Simulation summary

## tetragonal PtNi$_{3}$Fe$_{4}$ (I4/mmm)
EAM (force field) results
G$_{VRH}$: 50.04 GPa
Young's modulus (Voigt–Reuss–Hill average): 135.9 GPa
largest normal-mode wavenumber at the simulation cell's Brillouin-zone center: 293.9 cm⁻¹
energy of mixing ΔE$_{mix}$ (reference states: FePt and FeNi, both in space group P4/mmm): 0.104 meV per atom
Poisson's ratio ν$_{H}$ in the Hill approximation: 0.358
aggregate compressional wave velocity V$_{P}$: 4.577 km/s

## orthorhombic NaCs$_{3}$Te$_{4}$ (Immm)
PET-MAD-S 1.6 (machine-learned potential) results
G$_{VRH}$: 5.24 GPa
Young's modulus (Voigt–Reuss–Hill average): 13.70 GPa
Poisson's ratio ν$_{H}$ in the Hill approximation: 0.307
aggregate compressional wave velocity V$_{P}$: 2.199 km/s
transverse elastic wave velocity in the polycrystal: 1.160 km/s
elastic Debye temperature θ$_{D}$: 105.0 K

## FeCo2Pt3Ni2 (P4mm)
EAM (force field) results
remark: doubtful: it relaxed to a cell whose proportions differ from the given one's by over 8%
G$_{VRH}$: 56.06 GPa
Young's modulus (Voigt–Reuss–Hill average): 154.7 GPa
elastic constant C$_{11}$: 285.1 GPa
elastic constant C$_{12}$: 189.9 GPa
elastic constant C$_{13}$: 204.9 GPa
elastic constant C$_{33}$: 210.8 GPa

## orthorhombic Ru$_{2}$VTi$_{3}$Si$_{4}$ (Amm2)
PET-OMat-S (machine-learned potential) results
G$_{VRH}$: 101.1 GPa
Young's modulus (Voigt–Reuss–Hill average): 253.9 GPa
largest normal-mode wavenumber at the simulation cell's Brillouin-zone center: 470.5 cm⁻¹
Poisson's ratio ν$_{H}$ in the Hill approximation: 0.256
aggregate compressional wave velocity V$_{P}$: 7.249 km/s
transverse elastic wave velocity in the polycrystal: 4.152 km/s

## orthorhombic PdTa$_{5}$ (Cmmm)
MACE-MPA-0 (machine-learned potential) results
G$_{VRH}$: 53.58 GPa
Young's modulus (Voigt–Reuss–Hill average): 148.1 GPa
largest normal-mode wavenumber at the simulation cell's Brillouin-zone center: 158.4 cm⁻¹
Poisson's ratio ν$_{H}$ in the Hill approximation: 0.382
aggregate compressional wave velocity V$_{P}$: 4.217 km/s
transverse elastic wave velocity in the polycrystal: 1.843 km/s

## Mg3Gd2Ni2 (Cmmm)
PET-OMat-S (machine-learned potential) results
G$_{VRH}$: 22.71 GPa
Young's modulus (Voigt–Reuss–Hill average): 59.13 GPa
Poisson's ratio ν$_{H}$ in the Hill approximation: 0.302
aggregate compressional wave velocity V$_{P}$: 3.841 km/s
transverse elastic wave velocity in the polycrystal: 2.046 km/s
elastic Debye temperature θ$_{D}$: 242.6 K

## Zr8MoWGe6 (I-42m)
PET-OMat-S (machine-learned potential) results
G$_{VRH}$: 60.13 GPa
Young's modulus (Voigt–Reuss–Hill average): 157.5 GPa
largest normal-mode wavenumber at the simulation cell's Brillouin-zone center: 266.1 cm⁻¹
energy of mixing ΔE$_{mix}$ (reference states: Zr$_{4}$MoGe$_{3}$ and Zr$_{4}$WGe$_{3}$, both in space group I4/mcm): -1.175 meV per atom
Poisson's ratio ν$_{H}$ in the Hill approximation: 0.310
aggregate compressional wave velocity V$_{P}$: 5.200 km/s

## GaBSi4P2 (I-4)
GGA-PBEsol results
G$_{VRH}$: 71.63 GPa
Young's modulus (Voigt–Reuss–Hill average): 173.7 GPa
largest normal-mode wavenumber at the simulation cell's Brillouin-zone center: 677.0 cm⁻¹
energy of mixing ΔE$_{mix}$ (reference states: BSi$_{2}$P and GaSi$_{2}$P, both in space group I$\bar{4}$2d): 55.73 meV per atom
Poisson's ratio ν$_{H}$ in the Hill approximation: 0.212
H$_{V}$ (empirical estimate): 10.82 GPa

## hexagonal Sn$_{2}$Al$_{3}$CoSc$_{3}$ (P$\bar{6}$2m)
MACE-MPA-0 (machine-learned potential) results
G$_{VRH}$: 47.61 GPa
Young's modulus (Voigt–Reuss–Hill average): 119.3 GPa
elastic constant C$_{11}$: 127.0 GPa
elastic constant C$_{12}$: 54.24 GPa
elastic constant C$_{13}$: 55.05 GPa
elastic constant C$_{33}$: 144.7 GPa

## rhombohedral Al$_{5}$Ga$_{2}$Sb$_{7}$ (R3m)
GGA-PBEsol results
G$_{VRH}$: 29.66 GPa
Young's modulus (Voigt–Reuss–Hill average): 75.04 GPa
elastic constant C$_{11}$: 97.87 GPa
elastic constant C$_{12}$: 33.60 GPa

## rhombohedral AlGa$_{4}$As$_{3}$Sb$_{2}$ (R3m)
GGA-PBEsol results
G$_{VRH}$: 33.78 GPa
Young's modulus (Voigt–Reuss–Hill average): 85.37 GPa
elastic constant C$_{11}$: 108.2 GPa
elastic constant C$_{12}$: 38.89 GPa
elastic constant C$_{13}$: 31.31 GPa
elastic constant C$_{33}$: 122.0 GPa

## orthorhombic AlPtW$_{5}$Ti (Pmm2)
MACE-MPA-0 (machine-learned potential) results
G$_{VRH}$: 119.4 GPa
Young's modulus (Voigt–Reuss–Hill average): 315.5 GPa
largest normal-mode wavenumber at the simulation cell's Brillouin-zone center: 339.2 cm⁻¹
Poisson's ratio ν$_{H}$ in the Hill approximation: 0.321
aggregate compressional wave velocity V$_{P}$: 5.373 km/s
transverse elastic wave velocity in the polycrystal: 2.756 km/s

## tetragonal NiPdHf (I4mm)
PET-OMat-S (machine-learned potential) results
G$_{VRH}$: 45.68 GPa
Young's modulus (Voigt–Reuss–Hill average): 124.7 GPa
elastic constant C$_{11}$: 183.4 GPa
elastic constant C$_{12}$: 150.8 GPa
elastic constant C$_{13}$: 121.2 GPa
elastic constant C$_{33}$: 237.7 GPa

## monoclinic Al$_{3}$Ga$_{3}$Sb$_{2}$PAs$_{3}$ (Cm)
PET-OMAD-S (machine-learned potential) results
G$_{VRH}$: 34.94 GPa
Young's modulus (Voigt–Reuss–Hill average): 88.16 GPa
largest normal-mode wavenumber at the simulation cell's Brillouin-zone center: 368.2 cm⁻¹
energy of mixing ΔE$_{mix}$ (reference states: GaAlPAs and GaAlSbAs, both in space group R3m): 0.086 meV per atom
Poisson's ratio ν$_{H}$ in the Hill approximation: 0.262
H$_{V}$ (empirical estimate): 5.276 GPa

## monoclinic AlInTe$_{3}$ (Cc)
GGA-PBEsol results
G$_{VRH}$: 14.13 GPa
Young's modulus (Voigt–Reuss–Hill average): 35.29 GPa
Poisson's ratio ν$_{H}$ in the Hill approximation: 0.248
aggregate compressional wave velocity V$_{P}$: 2.833 km/s
transverse elastic wave velocity in the polycrystal: 1.639 km/s

## BaPbIn4O8 (P2/m)
MACE-MPA-0 (machine-learned potential) results
G$_{VRH}$: 29.17 GPa
Young's modulus (Voigt–Reuss–Hill average): 79.44 GPa
largest normal-mode wavenumber at the simulation cell's Brillouin-zone center: 572.0 cm⁻¹
energy of mixing ΔE$_{mix}$ (reference states: PbIn$_{2}$O$_{4}$ and BaIn$_{2}$O$_{4}$, both in space group R$\bar{3}$m): -12.57 meV per atom
Poisson's ratio ν$_{H}$ in the Hill approximation: 0.362
aggregate compressional wave velocity V$_{P}$: 4.554 km/s